Simulation summary

crystal; space group; system; method; remark; result
low-density a-InGaZnO₄ model with ρ = 4.75 g·cm⁻³; -; O atom (neighbours Ga at 1.86 Å (which has 4 O), Zn at 2.04 Å (4 O), Zn at 2.12 Å (4 O), In at 2.34 Å (6 O)), defect-free quenched configuration #8, spectral broadening 1 eV, measured ZnO peak used as the energy calibration standard; LAK with a full core hole on r2SCAN geometries; "such values missed their lab check; a learned potential made the glass"; "onset of the O K-edge absorption (where the cross-section reaches 0.25 Mb) 531.47 eV; centroid of the O K-edge absorption (over 528 to 548 eV) 538.53 eV; peak energy of the O K-edge absorption (1st of 3 peaks) 533.0 eV; peak energy of the O K-edge absorption (2nd of 3 peaks) 536.7 eV; peak energy of the O K-edge absorption (3rd of 3 peaks) 542.6 eV"
β-Si₃N₄(0001) surface with 6.0 NH₂ and 6.0 NH groups per nm²; -; "C atom (in a molecule with no bond to the surface; bonded to 2 H, N and C; one of 4 alike) of intact adsorbed Hf(NEtMe)4, surface concentration Γ = 0.67 nm⁻²"; PBEsol ΔSCF on r2SCAN+rVV10 geometries; its lab check passed, but had no case like this; core-level C 1s binding energy (from the vacuum level of the adsorbate-free surface, calibrated to one measured line) 290.28 eV
amorphous indium gallium zinc oxide with an atomic ratio of In:Ga:Zn = 1:2:1; -; "O atom (neighbours Ga at 1.82 Å (which has 4 O), Zn at 1.95 Å (3 O), Ga at 2.07 Å (6 O); 2.59 Å from the defect) at interstitial H (charge -1; as H on metal; nearest metals Ga at 1.6 Å, Zn at 2.2 Å, Zn at 2.6 Å, Ga at 3.1 Å and Ga at 3.2 Å)"; r2SCAN ΔSCF; "not checked against measurements; a learned potential made the glass; usually not the lowest form at this charge; includes a lasting rearrangement of the glass; without the cell's charged background, about 0.2 eV higher per unit of positive charge"; core-level O 1s binding-energy shift (relative to its element's mean in the defect-free film) -0.47 eV
a free-standing (011) film of 12 cation layers cut from polar orthorhombic (Pca21) ZrO2; -; polar axis c, bare; one-shot HSE06 on r2SCAN+rVV10 orbitals and geometries; "not checked against measurements; it may have no barrier to the lower form; only metastable; the k-mesh can miss a band edge"; "electron affinity (from the bulk band edge, polarization's positive face) 0.46 eV; electron affinity (from the bulk band edge, polarization's negative face) 2.77 eV"
the aqueous equilibrium [Ga(H2O)6]³⁺ + C5H7NO4²⁻ ⇌ [Ga(C5H7NO4)(H2O)3]⁺ + 3 H2O; -; ligand, in any protonation state: L-glutamate; ωB97M-V/SMD//B3LYP-D4 with no outer waters; "this method missed its lab check; the method's mean absolute error on like measurements is 9.3 log units"; "log10 of the binding constant at 25 °C 31.6; standard Gibbs energy of reaction at 25 °C -180.5 kJ/mol"
free-standing graphene with a 16-atom hole (four rings, fused as in pyrene) whose 10 rim atoms each carry one F; -; sheet modelled with 122 atoms under periodic boundary conditions; HSE06-D3(BJ) on r2SCAN+rVV10 geometries; the spin state depends on the k-mesh; net spin moment 0.95 μB
thermal ALD of TiSi on Si-terminated TiSi(210) (axes b < c < a) from Ti(N(CH3)2)3Cp, then SiHCl3, then H2; -; doses: 10 Pa for 2 s then 100 Pa for 10 s then 100 Pa for 10 s, with 5 s purges; a mean-field microkinetic model on rev-vdW-DF2 (worse than guessing on published processes); "this model missed its lab check; the model has no sink for the precursor's carbon, so any that stays limits growth; some by-products' volatility is assumed; no growth of TiSi, with solid TiN favoured; that may be false, as this functional puts deposition too far uphill"; "net Si growth per cycle (100 °C) 0.00 atoms/nm²; net Ti growth per cycle (100 °C) 0.00 atoms/nm²"
β-Ga₂O₃; C2/m, monoclinic; Sn–vacancy defect pair (Sn_Ga–V_Ga), charge -1, spin 1/2, on the Ga site with 4 O at a mean 1.84 Å and the Ga site with 4 O at a mean 1.84 Å, about Cs symmetry, nucleus: Ga with 6 O at 1.93 to 2.11 Å, 1.99 Å from the atom with the most spin, mean of 2 alike; r2SCAN on HSE06 geometries; this charge is never the stable one; "quadrupole coupling eQVzz/h of ⁶⁹Ga 10.1 MHz; net spin on the atom (in its Voronoi cell) -0.008 electrons"
polar orthorhombic (Pca21) Hf0.5Zr0.5O2 with La on 6.25% of the cation sites and Cl on 3.12% of the anion sites; -; stress-free, one quasi-random Hf15Zr15La2O62Cl2 cell; r2SCAN+rVV10; -; "effective coordination number of La 6.8; mean bond length of La 2.412 Å; effective coordination number of Hf 6.6; mean bond length of Hf 2.141 Å; effective coordination number of Zr 6.5; mean bond length of Zr 2.148 Å"
amorphous indium gallium zinc oxide with an atomic ratio of In:Ga:Zn = 5:1:6; -; O atom (bonded to 2 In and 2 Zn at 1.99 to 2.20 Å), melt-quench model no. 7, without defects; LAK on r2SCAN geometries; "such values missed their lab check; a learned potential made the glass"; quadrupole coupling C_Q of ¹⁷O 2.06 MHz
Ge; -; B–Sb defect pair (B_Ge–Sb_Ge), at the measured lattice, charge 0, C3v symmetry, local vibrational mode: the highest of 2, 2-fold degenerate; DFT-r2SCAN; -; "share of the mode's kinetic energy (on the defect's B) 0.93; share of the mode's kinetic energy (on a Ge 2.15 Å from the defect's B, the highest in share of 3 such) 0.02; share of the mode's kinetic energy (on a Ge 2.15 Å from the defect's B, the 2nd highest in share of 3 such) 0.02; share of the mode's kinetic energy (on a Ge 2.15 Å from the defect's B, the 3rd highest in share of 3 such) 0.02"
h-BN; P63/mmc; Si on B's site next to a vacancy of N, at the measured lattice, charge +1, spin 1/2, about C2 symmetry, nucleus: Si with 2 N at 1.71 Å, part of the defect, 2.21 Å from the atom with the most spin; r2SCAN on HSE06 geometries; -; net spin on the atom (in its Voronoi cell) 0.164 electrons
wurtzite-structure GaN with 16.7% of its cation sites occupied by Cr; -; zero stress, one Ga₄₀Cr₈N₄₈ SQS supercell, best unconstrained minimum-energy path found for switching 48 f.u.; DFT-PBEsol; not checked against measurements; switching barrier 109.2 meV per formula unit
H-terminated Si(100)-(2×1) with one H per dimer atom; -; reaction Si-H* + AlCl3 → Si-Cl* + AlHCl2 (ligand's swap with surface hydrogen), in-plane supercell area of 1.18 nm²; transition-state theory on HSE06-D3(BJ)//r2SCAN+rVV10; "not checked against measurements; the products lie above the transition state"; log10 of the rate constant of crossing the barrier in s⁻¹ (from the adsorbed state, 400 °C) 6.2
Ho-substituted polar orthorhombic HfO₂ with Ho on 12.5% of cation sites and 3.12% of the O sites vacant to compensate it; -; zero pressure, one Hf₂₈Ho₄O₆₂ SQS; DFT-HSE06; -; "mean static permittivity (at fixed strain) 21.7; static permittivity along the long axis a (at fixed strain) 18.8; static permittivity along b (at fixed strain) 21.9; static permittivity along the polar axis c (at fixed strain) 24.4"
bare CoSi2(111), ending in a Si-Co-Si trilayer; -; ordered monolayer of the thiol C4H10S (R-SH → RS* + ½ H2, R = butyl), molecules packed at 3.28 per nm², 2 to a cell; optB88-vdW on rev-vdW-DF2 geometries; "not checked against measurements; noisy by about 0.05 eV"; work function of the uncoated surface 5.31 eV